## Na2ScSbSe2S2 [P2/m]
WC results
ΔHf: -1.17 eV atom⁻¹

## PbCdSn2Se4 [C2/m]
MS-PBEl results
ΔHf: -0.39 eV atom⁻¹

## Sc2InN3 [Pmmn]
r2SCAN meta-GGA results
ΔHf: -1.42 eV atom⁻¹

## SrB2C2 [I4/mcm]
PET-OMAD-S (machine-learned potential) results
ΔHf: -0.31 eV atom⁻¹

## SnSi3Ge2C2 [Pm]
HSE06 hybrid DFT results
remark: doubtful: it includes the strain energy of another functional's geometry
ΔHf: 0.62 eV atom⁻¹

## ScInGaAl2N5 [C2221]
HSE06 hybrid DFT results
ΔHf: -1.03 eV atom⁻¹

## Mg4Bi3 [I-43d]
DFT-LDA results
remark: doubtful: it includes the strain energy of another functional's geometry
ΔHf: -0.22 eV atom⁻¹

## PtAg [R-3m]
r2SCAN meta-GGA results
ΔHf: -0.03 eV atom⁻¹

## Ca4GeTe5 [I4]
r2SCAN meta-GGA results
ΔHf: -1.51 eV atom⁻¹

## VCrFeSi [F-43m]
SevenNet-0 (machine-learned potential) results
ΔHf: -0.48 eV atom⁻¹

## La3Pt3Ge [P-1]
DFT (PBEsol) results
remark: doubtful: it relaxed to a cell whose proportions differ from the given one's by over 8%
ΔHf: -1.04 eV atom⁻¹

## TaNb2Ag6 [R-3m]
SOGGA results
ΔHf: 0.21 eV atom⁻¹

## Sr3Au2Ga4 [C2/m]
PET-OMat-S (machine-learned potential) results
ΔHf: -0.60 eV atom⁻¹

## VCoNi2Si5 [Imm2]
HSE06 hybrid DFT results
remark: doubtful: it includes the strain energy of another functional's geometry
ΔHf: -0.38 eV atom⁻¹

## Mg2Cd6TeSSe6 [P1]
AM05 results
remark: doubtful: it includes the strain energy of another functional's geometry
ΔHf: -0.67 eV atom⁻¹

## ScPd6Ga2 [C2/m]
r2SCAN+D3(BJ) results
ΔHf: -0.69 eV atom⁻¹

## FeNi5B4 [C2/m]
MACE-MPA-0 (machine-learned potential) results
ΔHf: -0.18 eV atom⁻¹

## ScBr2I [C2/m], nanosheet, 1 layer
r2SCAN+D3(BJ)-ATM+SOC results
remark: doubtful: it includes the strain energy of another functional's geometry
ΔHf: -1.96 eV atom⁻¹

## Cd2Pb2P3Sb [C2]
DFT (PBEsol) results
ΔHf: 0.14 eV atom⁻¹

## AuInSb [F-43m]
PET-OMat-S (machine-learned potential) results
ΔHf: -0.09 eV atom⁻¹

## MoAl [P4/nmm]
PET-OMAD-S (machine-learned potential) results
ΔHf: -0.23 eV atom⁻¹

## SrZn2AlSi [I4mm]
r2SCAN meta-GGA results
ΔHf: -0.33 eV atom⁻¹

## Au5Cu4Ge [P4/mmm]
DFT (PBEsol) results
ΔHf: -0.02 eV atom⁻¹

## Fe8Pt [I4/mmm]
r2SCAN meta-GGA results
remark: doubtful: it includes the strain energy of another functional's geometry
ΔHf: -0.09 eV atom⁻¹